{"compound": "La2CuO4", "space_group": "Cmce", "method": "DFT-PBEsol", "N(E) within ~0.4 eV of EF [states/eV per atom]": 0.154}
{"compound": "La3Ba3AsP2Se3", "space_group": "Cm", "method": "MACE-MPA-0 (machine-learned potential)", "GH [GPa]": 30.50, "Hill Young's modulus EH [GPa]": 76.46, "highest phonon frequency at q = 0 for the cell used in the calculation [cm⁻¹]": 210.3, "energy relative to the composition-weighted average of BaLaPSe and BaLaAsSe in their R3m forms [meV/atom]": -0.123, "Poisson's ratio νH in the Hill approximation": 0.253, "polycrystalline longitudinal sound velocity [km/s]": 4.256}
{"compound": "TaSe2", "space_group": "Cm", "system": "Si_{Se} (site 1 of 2), 1-in-24 replacement", "method": "N12", "N(E) within ~0.4 eV of EF [states/eV per atom]": 0.521}
{"compound": "Ba3Ga3Si2TaO14", "space_group": "P321", "method": "DFT-HSE06", "calculated largest gap near EF [eV]": 5.625, "calculated HOMO-LUMO energy gap ΔEHL [eV]": 5.625}
{"compound": "MoYN3", "space_group": "Ama2", "method": "mBEEF", "remark": "doubtful: it includes the strain energy of another functional's geometry", "formation energy [eV/atom]": -1.07}
{"compound": "TaNbSi2P2", "space_group": "P4mm", "method": "DFT-r2SCAN", "N(E) within ~0.4 eV of EF [states/eV per atom]": 0.212}
{"compound": "K2NiO2", "space_group": "I4/mmm", "system": "(110) surface, 11.1 Å film", "method": "r2SCAN+rVV10", "E_vac − E_VBM [eV]": 4.26}
{"compound": "PdTeSe(010) surface", "space_group": "P21/m", "system": "5.9 Å thick film", "method": "r2SCAN+SOC", "remark": "doubtful: it includes the strain energy of another functional's geometry", "surface energy [J/m2]": 0.67}